Formula	Method	a [Å]	measured
A15 Mo3Sn	RPBE	5.1439	a = 5.094 Å (A15)